Simulation summary

Compound	Symmetry	Functional	Result
V<sub>3</sub>Si	I-42m, #121	r2SCAN meta-GGA	avg. Bader charge (V) 0.52 e; avg. Bader charge (Si) -1.57 e
LaRuZn<sub>3</sub>	P2<sub>1</sub>/m, #11	r2SCAN meta-GGA	avg. Bader charge (La) 1.27 e; avg. Bader charge (Ru) -0.85 e; avg. Bader charge (Zn) -0.14 e
Na<sub>4</sub>YNp<sub>3</sub>Se<sub>8</sub>	R-3m, #166	r2SCAN+rVV10	avg. Bader charge (Na) 0.86 e; avg. Bader charge (Y) 1.96 e; avg. Bader charge (Np) 1.78 e; avg. Bader charge (Se) -1.34 e
PdBi<sub>4</sub>	P4/nbm, #125	r2SCAN+rVV10	avg. Bader charge (Pd) -0.55 e; avg. Bader charge (Bi) 0.14 e
PdInBi	Cmcm	r2SCAN+rVV10	avg. Bader charge (Pd) -0.61 e; avg. Bader charge (In) 0.55 e; avg. Bader charge (Bi) 0.06 e
BaCaZnF<sub>6</sub>	Imma, #74	r2SCAN meta-GGA	avg. Bader charge (Ba) 1.75 e; avg. Bader charge (Ca) 1.70 e; avg. Bader charge (Zn) 1.50 e; avg. Bader charge (F) -0.82 e
LiSrLaS<sub>3</sub>	Pnma, #62	r2SCAN meta-GGA	avg. Bader charge (Li) 0.87 e; avg. Bader charge (Sr) 1.55 e; avg. Bader charge (La) 1.93 e; avg. Bader charge (S) -1.45 e
Gd<sub>3</sub>ScO<sub>6</sub>	R-3, #148	r2SCAN meta-GGA	avg. Bader charge (Gd) 2.12 e; avg. Bader charge (Sc) 2.09 e; avg. Bader charge (O) -1.41 e